[TPSS] HfTi3Se8 [C2/m], +1.5% biaxial strain in the (001) plane (remark: doubtful: the average over energy may be far from the value at the Fermi level itself, and can even change the other way): density of states within about 0.4 eV of the Fermi energy = 0.274 states/eV per atom
[LAK] AgGe2Hf [P4/nmm]: atomic volume = 19 Å³ per atom
[HSE06 hybrid DFT] Ni2Sb2Sr [I4/mmm]: density of states within about 0.2 eV of the Fermi energy = 0.327 states/eV per atom
[DFT (PBEsol)] CoFeSi [P3m1], under biaxial strain of -1% in the (11-20) plane: magnetic moment = 0.9 μ_B/atom
[rVV10] Fe2MnPd [Fm-3m]: magnetic moment = 2.2 μ_B/atom
[HSEsol] S6Se2Ti3V [P3m1]: magnetic moment = 0.1 μ_B/atom
[BEEF-vdW] C6H12Cl2HgN4Se3 [P-1]: calculated minimum vertical band gap = 2.200 eV
[r2SCAN meta-GGA] Bi2O6Te [Aea2]: atomic volume = 13 Å³ per atom
[PBEsol+D3(BJ)] CaH6LuNa [P-6], under biaxial strain of +1.6% in the (11-20) plane (remark: doubtful): electron effective mass = 1.05 m₀
[r2SCAN+D3(BJ)] C8H4As2 [P2_1/c]: formation enthalpy = 0.4 eV atom⁻¹
[DFT (PBEsol)] Ba4In [I4/m]: calculated bandgap = 0.0 eV
[DFT (PBEsol)] ordered Sn2PbS0.5Te2.5 [P3m1]: atomic volume = 30 Å³ per atom
[SOGGA] ordered Sc4Al0.5In0.5BiN2 [Imm2]: density of states within about 0.4 eV of the Fermi energy = 0.491 states/eV per atom
[HSE06 hybrid DFT] PtRh2Sc3 [P4/mmm], under biaxial strain of -3% in the (001) plane: calculated bandgap = 0.0 eV
[r2SCAN meta-GGA] Al4As8B3Ga [Cm]: formation enthalpy = -0.2 eV atom⁻¹
[r2SCAN meta-GGA] Au7Cu2In2 [C2/m]: formation enthalpy = 0.0 eV atom⁻¹
[HSEsol] bcc Sb: density of states within about 0.2 eV of the Fermi energy = 0.516 states/eV per atom, average electron speed at the Fermi level = 16.92 10⁵ m/s
[vdW-DF-cx] Ge4S7Sb2 [R-3m], ε = -3% along [1-100], all other strain components zero: calculated bandgap = 0.2 eV
[WC] AgAu2Sb [P4/mmm]: density of states within about 0.2 eV of the Fermi energy = 0.386 states/eV per atom
[r2SCAN meta-GGA] TlCuF3 [Pm-3m]: single-crystal elastic constant C44 = 37.18 GPa, largest atomic spin magnetic moment = 0.775 μB, Poisson's ratio (Voigt–Reuss–Hill average) = 0.362, isotropic aggregate VP = 4.007 km/s, transverse acoustic velocity vT in polycrystalline form = 1.864 km/s, Debye temperature derived from elastic moduli = 261.4 K
[HISS] GeLa2Lu2OSi [Cmmm]: calculated bandgap = 0.0 eV
[PET-OMat-S (machine-learned potential)] Co2Pt2Ni3 [C2/m], +0.8% uniaxial strain along [010]: energy difference ΔE with respect to the unstrained lattice = 0.357 meV/atom, applied uniaxial stress (σ > 0 for tension) = 1.151 GPa
[SOGGA] InAu2Bi [Pmmn]: density of states within about 0.4 eV of the Fermi energy = 0.389 states/eV per atom
[r2SCAN meta-GGA] Pd2NiSn4 [R-3m]: formation enthalpy = -0.3 eV atom⁻¹
[r2SCAN meta-GGA] ordered CdSe0.2Te0.8 [I-4], shear strain of +2.25% between the [110] and [001] directions: harmonic average of the effective mass of holes over crystal directions = 0.230 m₀, energy difference ΔE with respect to the unstrained lattice = 1.114 meV/atom, shearing stress (τ) = 0.458 GPa
[HSE06+D3] ordered In0.25Ga0.75TlSe2 [P3m1]: ρ = 6.438 g/cm3, mean nearest-neighbour (NN) spacing = 2.600 Å, unit-cell parameter a = 3.963 Å, c-axis length = 33.63 Å, average distance from the Tl site to its 4 nearest neighbors = 2.670 Å
[DFT (PBEsol)] Na2Mo2O7 [P-1] (remark: without LO-TO splitting): highest optical phonon frequency at Γ = 969 1/cm
[r2SCAN meta-GGA] AlB2Ga2N5 [R3m], 3 GPa: unit-cell parameter a = 2.931 Å, c-axis length = 35.97 Å, ρ = 4.804 g/cm3, mean nearest-neighbour (NN) spacing = 1.692 Å, smallest first-neighbour distance of nitrogen = 1.496 Å, largest N–ligand distance in the first coordination shell = 1.925 Å
[r2SCAN meta-GGA] Br2Cl2CsLu [R3m], 0.5 GPa: calculated bandgap = 4.8 eV
[M08-SO] C24H20ClNO2S2 [P-1]: calculated bandgap = 3.3 eV
[evGW0@r2SCAN] In4AsSb3 [I-42m], on the lattice of Ga4AsSb3: calculated bandgap = 1.3 eV
[DFT (PBEsol)] In4NPAs2 [P3m1]: formation enthalpy = 0.0 eV atom⁻¹